Simulation summary

When the bismuth–selenium complex (Bi_Si–Se_Si) in c-Si (charge 0, spin 1/2, about C3v symmetry, nucleus: Se with 3 Si at 2.42 to 2.44 Å and 1 Bi at 3.16 Å, part of the defect, 2.42 Å from the atom with the most spin) is calculated with PBEsol on HSE06 geometries (remark: probably depends on the cell's size; the isotropic part lacks core polarization; in a test radical the isotropic part was over 25% off the all-electron value), the isotropic ⁷⁷Se hyperfine coupling constant is 578 MHz and the uniaxial hyperfine parameter (A∥ − A_iso)/2 of selenium-77 is 13.5 MHz.